Calculated properties

v2-sregTM run on Zr₃O₄ in Fmmm finished: DOS within ~0.4 eV of EF = 0.242 states/eV per atom